Calculated properties

Compound, System, Theory, Remark, Onset energy of the oxygen K-edge NEXAFS spectrum at the 0.25 Mb level [eV], O K-edge absorption centroid position in the 528–548 eV window [eV], Photon energy of the 1st of 2 absorption maxima at the oxygen K edge [eV], Energy of the 2nd of 2 peaks in the O K-edge XANES [eV]
a-InGaZnO4 model prepared by cooling at 270 K/ps, "O atom (neighbours Ga at 1.88 Å (which has 4 O), Ga at 2.04 Å (5 O), In at 2.22 Å (6 O), In at 2.49 Å (5 O)), quenched structure 5 without defects, reorganized into a lower-energy form, spectrum broadened by 1 eV, energy scale aligned using the measured ZnO peak", LAK with a full core hole on r2SCAN geometries, such values missed their lab check; a learned potential made the glass, 531.97, 538.47, 534.2, 536.6